| Crystal | Symmetry | System | Theory | Remark | Formation energy [eV] |
|---|---|---|---|---|---|
| orthorhombic Ge1 O4 Sn1 | No. 65 | neutral Ge vacancy, 24-atom host supercell, chemical potentials taken from the elemental phases | MACE-MPA-0 (machine-learned potential) | - | 11.0 |
| trigonal As1 In2 Sb1 | No. 156 | neutral As antisite on the Sb site, 36-atom host supercell, chemical potentials taken from the elemental phases | DFT-PBEsol | doubtful | -0.3 |
| orthorhombic Ge1 O8 Sn3 | No. 71 | neutral O interstitial, 24-atom host supercell, chemical potentials taken from the elemental phases | PBE+D3(BJ) | doubtful: it includes the strain energy of another functional's geometry | 2.4 |
| ZrMoTe4 | P21/m | neutral Zr vacancy, 24-atom cell, from the pure elements | PET-MAD-S 1.6 (machine-learned potential) | doubtful: it includes the strain energy of another functional's geometry | 4.6 |
| CdZn4O5 | Cm | neutral Zn vacancy (site 3 of 4), 30-atom cell, from the pure elements | DFT-r2SCAN | doubtful: it includes the strain energy of another functional's geometry | 6.2 |
| hexagonal Mg2 O8 Ti3 | No. 186 | neutral Mg vacancy (6-fold site), 26-atom host supercell, chemical potentials taken from the elemental phases | MACE-MPA-0 (machine-learned potential) | - | 8.2 |
| monoclinic Al2 As4 Ga3 P1 | No. 8 | neutral O interstitial defect, 30-atom host supercell, chemical potentials taken from the elemental phases | DFT-r2SCAN | - | -2.3 |
| hexagonal Ag3 Li1 | No. 194 | neutral Ag interstitial, (0001) biaxial strain ε = +3%, 24-atom cell, Ag-rich limit | DFT-PBE | doubtful: it includes the strain energy of another functional's geometry | 2.0 |
| Cd6SSe5 | Cm | neutral Cd vacancy (site 4 of 6), 24-atom cell, from the pure elements | MACE-MPA-0 (machine-learned potential) | - | 2.5 |
| orthorhombic Pt2 Si2 Th1 | No. 71 | neutral N interstitial defect, biaxially strained by -1.2% in the (100) plane, supercell of 25 atoms, pure-element chemical potentials | DFT-r2SCAN | doubtful: it includes the strain energy of another functional's geometry | 1.2 |
| tetragonal Ag2 Al1 Cu2 | No. 107 | neutral Al antisite on the Cu site (13-fold site), 25-atom host supercell, chemical potentials taken from the elemental phases | PET-MAD-S 1.6 (machine-learned potential) | - | -0.5 |
| rhombohedral La1 Ni2 Si1 | No. 166 | neutral Si vacancy, 32-atom host supercell, chemical potentials taken from the elemental phases | PET-OMat-S (machine-learned potential) | - | 3.2 |
| trigonal Hf1 S1 Se3 Sn1 | No. 156 | neutral O interstitial defect, 24-atom host supercell, chemical potentials taken from the elemental phases | SevenNet-0+D3(BJ) (machine-learned potential) | - | -1.6 |
| kyawthuite (BiSbO4) | C2/c | neutral O vacancy (3-fold site), 36-atom cell, from the pure elements | SevenNet-l3i5 (machine-learned potential) | - | 2.9 |
| Ca4In2N | I41/amd | neutral N vacancy, 28-atom cell, from the pure elements | PET-OMat-S (machine-learned potential) | - | 2.8 |
| rhombohedral As3 In4 P1 | No. 160 | neutral As vacancy (site 3 of 3), 32-atom host supercell, chemical potentials taken from the elemental phases | revTPSS | doubtful: it includes the strain energy of another functional's geometry | 2.3 |
| trigonal S1 Se3 Sn1 Ti1 | No. 156 | neutral H interstitial defect, 24-atom host supercell, chemical potentials taken from the elemental phases | PBE+D3(BJ) | - | 0.1 |
| hexagonal Mo3 Te8 W1 | No. 187 | neutral Te vacancy (site 1 of 4), 36-atom host supercell, chemical potentials taken from the elemental phases | PET-OMat-S (machine-learned potential) | doubtful: it includes the strain energy of another functional's geometry | 2.1 |
| gallium monophosphide (GaP) | - | neutral Ga vacancy, gallium-rich, 32 atoms/cell | PET-OMat-S+D3(BJ) (machine-learned potential) | - | 4.4 |
| rhombohedral Ag1 Li1 O6 Ta2 | No. 146 | neutral Ta vacancy (site 1 of 2), 40-atom host supercell, chemical potentials taken from the elemental phases | vdW-DF-cx | doubtful: it includes the strain energy of another functional's geometry | 13.8 |
| trigonal Hf1 Se6 Ti1 Zr1 | No. 156 | neutral Hf vacancy, 36-atom host supercell, chemical potentials taken from the elemental phases | PET-OMat-S (machine-learned potential) | doubtful: it includes the strain energy of another functional's geometry | 6.4 |
| orthorhombic S1 Se1 Sn1 | No. 74 | neutral Se antisite on the S site, 24-atom host supercell, chemical potentials taken from the elemental phases | DFT-r2SCAN | - | 0.1 |
| rhombohedral Ge1 Si1 | No. 166 | neutral Si antisite on the Ge site, silicon-rich, 64 atoms/cell | MACE-MPA-0 (machine-learned potential) | - | 0.0 |
| zeta′-Au5Sn | - | neutral Au interstitial, tin-rich, 24 atoms/cell | DFT-PBE | doubtful: it includes the strain energy of another functional's geometry | 3.9 |